First-principles data

rev-vdW-DF2 gives solid-state FeMn2(CO)14 (molecular solid crystallizing in C2/m, primitive cell containing 2 formula units) (remark: this method missed its lab check on differences between like compounds) a change in zero-point energy on sublimation of -3.8 kJ/mol.